Computed values

With HSE06 ΔSCF on r2SCAN geometries, we obtain for the Vac(Se)–Li(Zn) pair in zinc-blende ZnSe (charge -1, atom: Se with 3 Zn at 2.41 Å and 1 Li at 2.47 Å, 2.5 Å from the defect) (remark: such values missed their lab check, which had only other elements) a ΔEB(Se 3d) relative to the perfect crystal of -0.70 eV.